Computed values

r2SCAN+D3(BJ) predicts that ZrTiTe4 (P2/m, no. 10) ((100)-plane biaxial strain: +2.4%, cell clamped out of plane) has a calculated VBM–CBM gap of 0.00 eV.

OFR2 predicts that BiNbO4 (Cmc21) (+1% uniaxial strain along [100]) has a calculated VBM–CBM gap of 2.44 eV. In experiments on unstrained BiNbO4 (phase not stated), the band gap is 3.5 eV.

HSE06 gives Ba2GaO4 (I4/mmm, no. 139) a ΔEf of -2.08 eV per atom.

PBEsol gives CaLaGaSn (Amm2, no. 38) a calculated VBM–CBM gap of 0.00 eV.

PBEsol predicts that CaSiF6 (R-3, no. 148) has an optical constant k at λ = 193 nm of 0.000.

BEEF-vdW predicts that Co2Hf3Ge4 (C2/m, no. 12) has a density of states within about 0.2 eV of the Fermi energy of 0.586 states/eV per atom.

BEEF-vdW gives SnZnTe2 (P3m1, no. 156) a conduction-band effective mass of 0.12 mₑ.

MS2 predicts that a 2D form of TaReS2Se2 (remark: doubtful) has an electron affinity χ of 4.62 eV.

PBEsol gives Fe2Pt (P-3m1, no. 164) (pressurized to 5 GPa) a ΔV/V0 of -2.230 %.

HSE06 gives MnTe (I4/m, no. 87) a calculated VBM–CBM gap of 0.00 eV. In experiments on MnTe (B8, P63/mmc), the optical gap is 1.3 eV.

PET-OMAD-S (machine-learned potential) predicts that Ag2ClI (P3m1, no. 156) has a bulk modulus of 33 GPa.

SevenNet-l3i5 (machine-learned potential) gives Rb3CoH6 (Fm-3m, no. 225) a lowest optical-branch frequency at the BZ center (negative for an imaginary mode) of 74.32 cm-1.